* perovskite SrTiO₃/SrHfO₃ (111) superlattice, 1 and 1 cation planes in turn, stress-free: DFT-LDA (remark: not checked against measurements) total energy minus the combined energy of 0.5 SrTiO₃ and 0.5 SrHfO₃, each in the perovskite structure 68.6 meV per formula unit